Calculated properties

Task: estimate the r2SCAN+U+rVV10 result for α-MnC2O4·2H2O(20-1) surface (terminated by 2 H over O, from the bulk band edges).
Answer: CBM depth below vacuum 2.51 eV

Q: What does HSE06 hybrid DFT give for the (2 1 0) face of Cd$_{3}$MgS$_{4}$ (No. 215) (top layer Cd (out of MgCd), then half a plane of S, half a plane of Cd and 2 S, from the bulk band edges)?
A: The CBM depth below vacuum is 3.77 eV.

Q: What does r2SCAN meta-GGA give for the (1 1 0) face of sodalite-type Mg$_{4}$N$_{12}$P$_{6}$S (top layer half a plane of P, then 2 N, from the bulk band edges)?
A: The CBM depth below vacuum is 1.58 eV.

Q: What does r2SCAN meta-GGA give for the (0 1 0) face of CdCu$_{2}$GeSSe$_{3}$ (No. 8) (top layer CdGeSeS, then CuSe, from the bulk band edges)?
A: The CBM depth below vacuum is 4.95 eV.

Q: What does HSE06 hybrid DFT give for the (1 0 0) face of BaO$_{9}$V$_{4}$ (No. 13) (top layer half a plane of Ba, then O, from the bulk band edges)?
A: The CBM depth below vacuum is 1.97 eV.

Task: estimate the r2SCAN meta-GGA result for the (1 3 0) face of pinchite (Cl$_{2}$Hg$_{5}$O$_{4}$) (top layer Cl, then HgO$_{2}$, from the bulk band edges).
Answer: CBM depth below vacuum 5.96 eV

Task: estimate the r2SCAN+rVV10 result for the (010) surface of PbC2O4·2H2O (Pnma) (ending in 2 O over CH2, from the bulk band edges).
Answer: CBM depth below vacuum 3.74 eV

Q: What does r2SCAN+U give for the (3 1 0) face of GeO$_{4}$V (No. 109) (top layer 2 O, then GeV, from the bulk band edges)?
A: The CBM depth below vacuum is 5.63 eV.